Calculated properties

Crystal; Method; Valence band discontinuity ΔEv (positive if higher in InSe) [eV]; Conduction band discontinuity ΔEc (positive if higher in InSe) [eV]
InSe(0001) [P6̄m2] on SrBr₂(100); r2SCAN+rVV10 with HSE06 band edges; 1.23; -3.18